DFT results

Calculations on interstitial H in Sc3Mg12Si (P21/m) with r2SCAN yield a binding energy of a single interstitial H atom of 1.14 eV, a volume occupied by a single inserted H atom of 0.6 Å3 and a total magnetic moment of the cell with one extra H atom relative to the pristine cell of 0.00 μ_B.

Calculations on the Hᵢ defect in tetragonal CuPd₃RhSc₅ (P4/nmm, No. 129) with r2SCAN yield a binding energy of a single interstitial H atom of 1.08 eV, a volume occupied by a single inserted H atom of 1.4 Å3 and a total magnetic moment of the cell with one extra H atom relative to the pristine cell of 0.75 μ_B.

With r2SCAN+rVV10, we obtain for the Hᵢ defect in hexagonal ScU₃Sb₅ (P6₃/mcm, No. 193) a binding energy of a single interstitial H atom of -0.45 eV, a volume occupied by a single inserted H atom of 3.5 Å3 and a total magnetic moment of the cell with one extra H atom relative to the pristine cell of -0.23 μ_B.

With PBEsol, we obtain for the Hᵢ defect in hexagonal Ni₄CaB (P6/mmm, No. 191) a binding energy of a single interstitial H atom of 0.52 eV, a volume occupied by a single inserted H atom of 2.1 Å3 and a total magnetic moment of the cell with one extra H atom relative to the pristine cell of -0.54 μ_B.

Calculations on the Hᵢ defect in cubic Sn₂Co₆N (Fm-3m, No. 225) with r2SCAN yield a binding energy of a single interstitial H atom of 0.26 eV, a volume occupied by a single inserted H atom of 2.6 Å3, a total magnetic moment of the cell with one extra H atom relative to the pristine cell of 0.51 μ_B and a decrease in total magnetic moment on adding one H atom of -0.51 μ_B.

Calculations on the Hᵢ defect in monoclinic Ti₃Sc₂C₄ (C2/m, No. 12) with r2SCAN yield a binding energy of a single interstitial H atom of 1.45 eV, a volume occupied by a single inserted H atom of -1.1 Å3 and a total magnetic moment of the cell with one extra H atom relative to the pristine cell of -0.80 μ_B.

With r2SCAN, we obtain for interstitial H in Sc2Co3Ga (P63/mmc) a binding energy of a single interstitial H atom of 0.16 eV, a volume occupied by a single inserted H atom of 3.3 Å3, a total magnetic moment of the cell with one extra H atom relative to the pristine cell of 0.46 μ_B and a decrease in total magnetic moment on adding one H atom of -0.46 μ_B.

With r2SCAN, we obtain for the Hᵢ defect in triclinic TiZn₄Mg₁₁S₁₆ (P1, No. 1) a binding energy of a single interstitial H atom of 0.06 eV, a volume occupied by a single inserted H atom of -4.1 Å3 and a total magnetic moment of the cell with one extra H atom relative to the pristine cell of -1 μ_B.

With r2SCAN, we obtain for the Hᵢ defect in trigonal Al₃Cu₂Ni (P-3m1, No. 164) (remark: sensitive to the k-mesh) a binding energy of a single interstitial H atom of -1.22 eV.

With r2SCAN+rVV10, we obtain for interstitial H in TbYPt6 (Fm-3m) (remark: in a cell of 8 atoms) a binding energy of a single interstitial H atom of 0.08 eV and a volume occupied by a single inserted H atom of 4.2 Å3.

With r2SCAN, we obtain for the Hᵢ defect in cubic LaBa₃B₂₄ (Im-3m, No. 229) a binding energy of a single interstitial H atom of -1.55 eV, a volume occupied by a single inserted H atom of 1.7 Å3 and a total magnetic moment of the cell with one extra H atom relative to the pristine cell of 0.00 μ_B.

With r2SCAN, we obtain for the Hᵢ defect in cubic RhTe₂ (Pa-3, No. 205) a binding energy of a single interstitial H atom of -0.88 eV, a volume occupied by a single inserted H atom of 3.5 Å3 and a total magnetic moment of the cell with one extra H atom relative to the pristine cell of 0.00 μ_B.